DFT results

wurtzite GaN with Zn on 8.33% of the cation sites and Hf on 8.33% of the cation sites, (0001) film at 0% biaxial strain, one quasi-random Ga40Zn4Hf4N48 cell, lowest unconstrained path found for polarization reversal in 48 formula units by DFT-LDA (remark: not checked against measurements) -> transition-state energy for polarization switching, relative to the initial polar state 104.1 meV per formula unit